DFT results

crystal, symmetry, case, theory, remark, WF [eV]
La5AgZn4, P4/mmm, "(110) surface, 5.3 Å film", HSE12s, "doubtful: the cells may differ in a second way, such as a distortion that only some of them made, so their differences needn't come from the stated change", 2.82